DFT results

HfCl4/TiN(111) (Ti-terminated, clean), molecularly adsorbed at 1.08 per nm² | r2SCAN+rVV10 (remark: the program warned about an electronic state; partly dissociated, with a bond stretched by over 18%; may include a change of the slab's magnetic state; the slab's magnetism is unchecked; the slab's magnetism is probably much exaggerated; at best metastable, as a reacted form is lower in r2SCAN+rVV10) | shortest bond from adsorbate Hf to surface Ti 2.67 angstrom | shortest bond from adsorbate Cl to surface Ti 2.50 angstrom | largest adsorption-induced change in Hf-Cl bond length 0.549 angstrom